- substitutional Al on the Ni site at the 52.2° Σ75 (3 -4 0)/(2 -11 10) asymmetric grain boundary in CsCl-type NiAl, lowest-energy candidate structure, antisites per unit area: 6.5 nm⁻²: LAK + Landauer transport (remark: the same calculation in r2SCAN missed its lab check on pure metals' clean boundaries; may depend on the cell's size; may not be converged) specific resistance 1.03 fΩ m², mean electron reflection probability (incident from the (3 -4 0) grain) 51.1 %, mean electron reflection probability (incident from the (2 -11 10) grain) 51.6 %, Landauer conductance per area 0.5008 ×10¹⁵ S/m²
- L12 Al3Sc(111) / 11 atomic planes of Ta-terminated rock-salt TaN(111) / L12 Al3Sc(111) junction, stacking sequence from the bottom, 4:13:4 surface-cell match, coherency strain at most 2.1%, relative azimuthal rotation of close-packed rows between neighbours 14° then 14°, twin relationship between the leads: r²SCAN + Landauer transport (remark: this method missed its lab check on sharp joins of pure metals; an idealized interface) specific resistance 4.42 fΩ m², mean electron reflection probability 70.4 %, Landauer conductance per area 0.1591 ×10¹⁵ S/m²
- the C54 TiSi2(001) / one sheet of graphene / C54 TiSi2(001) junction, listed from the bottom up, matched at 1:4:1 surface cells, strained by up to 1.8%, each crystal's close-packed rows turned from the last one's by 29° then 29°, with a the shortest axis and c the longest, taking the sheet's zigzag rows: PBEsol + Landauer transport (remark: the same calculation in r2SCAN missed its lab check on sharp joins of pure metals; an idealized interface) specific resistance 7.44 fΩ m², mean electron reflection probability 79.5 %, Landauer conductance per area 0.1069 ×10¹⁵ S/m²
- Σ13 (510)[001] symmetric tilt grain boundary in fluorite CoSi2: LDA + Landauer transport (remark: the same calculation in r2SCAN missed its lab check on pure metals' clean boundaries; its magnetic state is unsure) specific resistance 1.45 fΩ m², mean electron reflection probability 54.0 %, Landauer conductance per area 0.3730 ×10¹⁵ S/m²
- the C54 TiSi2(001) / CsCl-type RhAl(110) junction, listed from the bottom up, matched at 5:8 surface cells, strained by up to 1%, each crystal's close-packed rows turned from the last one's by 23°, with a the shortest axis and c the longest: LAK + Landauer transport (remark: the same calculation in r2SCAN missed its lab check on sharp joins of pure metals; an idealized interface) specific resistance 4.87 fΩ m², mean electron reflection probability (incident from the lower TiSi2) 73.3 %, mean electron reflection probability (incident from the upper RhAl) 64.7 %, Landauer conductance per area 0.1417 ×10¹⁵ S/m²
- fcc Ir(111) / one sheet of 2H-MoS2 / fcc Ir(111) junction, listed from the bottom up, matched at 4:3:4 surface cells, strained by up to 0.7%, each crystal's close-packed rows turned from the last one's by 30° then 30°, the two leads aligned, taking the sheet's zigzag rows: PBEsol with spin–orbit coupling + Landauer transport (remark: the same calculation in r2SCAN missed its lab check on sharp joins of pure metals; an idealized interface) specific resistance 1.78 fΩ m², mean electron reflection probability 76.3 %, Landauer conductance per area 0.4284 ×10¹⁵ S/m²
- hcp–bcc heterophase boundary joining Os(0001) to Mo(110), from bottom to top, interface supercell of 15:14 surface cells, strain no more than 0.7%, close-packed rows 11° off those of the crystal before: r²SCAN + Landauer transport (remark: this method missed its lab check; an idealized interface) specific resistance 0.930 fΩ m², mean electron reflection probability (incident from the lower Os) 59.1 %, mean electron reflection probability (incident from the upper Mo) 49.9 %, Landauer conductance per area 0.5856 ×10¹⁵ S/m²
- Σ7 (111) twist grain boundary in fcc Au: PBEsol + Landauer transport (remark: the same calculation in r2SCAN missed its lab check) specific resistance 0.149 fΩ m², mean electron reflection probability 11.1 %, Landauer conductance per area 0.7470 ×10¹⁵ S/m²
- Σ41 (338)[1-10] symmetric tilt grain boundary in bcc Nb: LAK + Landauer transport (remark: the same calculation in r2SCAN missed its lab check) specific resistance 0.661 fΩ m², mean electron reflection probability 55.3 %, Landauer conductance per area 0.8361 ×10¹⁵ S/m²
- fcc Al(111) / ~10 Å melt-quenched TaN / fcc Al(111) junction, minimum-energy sample among 3 small ones, layers listed bottom up, close-packed directions aligned, leads in twin orientation: r²SCAN + Landauer transport (remark: this method missed its lab check on sharp joins of pure metals; a learned potential made the glass; the film is partly ordered) specific resistance 3.97 fΩ m², mean electron reflection probability 84.8 %, Landauer conductance per area 0.2133 ×10¹⁵ S/m²
- the Σ57 (558)[1-10] symmetric tilt grain boundary in bcc Ta: LAK + Landauer transport (remark: the same calculation in r2SCAN missed its lab check; may depend on the cell's size) specific resistance 0.639 fΩ m², mean electron reflection probability 51.1 %, Landauer conductance per area 0.7997 ×10¹⁵ S/m²
- asymmetric 35.4° grain boundary (1 -4 1)/(-11 -4 5) (Σ27) in L12 Al3Li: LAK + Landauer transport (remark: the same calculation in r2SCAN missed its lab check on pure metals' clean boundaries; a form of nearly equal energy has another resistance) specific resistance 0.786 fΩ m², mean electron reflection probability 41.4 %, Landauer conductance per area 0.5266 ×10¹⁵ S/m²
- the (21-33) twin boundary in hcp Re: PBEsol + Landauer transport (remark: the same calculation in r2SCAN missed its lab check) specific resistance 0.970 fΩ m², mean electron reflection probability 55.0 %, Landauer conductance per area 0.5665 ×10¹⁵ S/m²
- Σ15 (5-12)[11-2] symmetric tilt grain boundary in bcc W: r²SCAN + Landauer transport (remark: this method missed its lab check) specific resistance 1.36 fΩ m², mean electron reflection probability 53.8 %, Landauer conductance per area 0.3970 ×10¹⁵ S/m²
- the MnP-type NiSi(010) / CsCl-type IrAl(110) junction, listed from the bottom up, matched at 4:9 surface cells, strained by up to 1.9%, each crystal's close-packed rows turned from the last one's by 9°: PBEsol + Landauer transport (remark: the same calculation in r2SCAN missed its lab check on sharp joins of pure metals; an idealized interface) specific resistance 4.00 fΩ m², mean electron reflection probability (incident from the lower NiSi) 72.7 %, mean electron reflection probability (incident from the upper IrAl) 51.0 %, Landauer conductance per area 0.1547 ×10¹⁵ S/m²
- the asymmetric 35.4° grain boundary (1 -4 1)/(-11 -4 5) (Σ27) in L12 Al3Lu: PBEsol + Landauer transport (remark: the same calculation in r2SCAN missed its lab check on pure metals' clean boundaries) specific resistance 1.72 fΩ m², mean electron reflection probability (incident from the (1 -4 1) grain) 51.0 %, mean electron reflection probability (incident from the (-11 -4 5) grain) 50.4 %, Landauer conductance per area 0.2954 ×10¹⁵ S/m²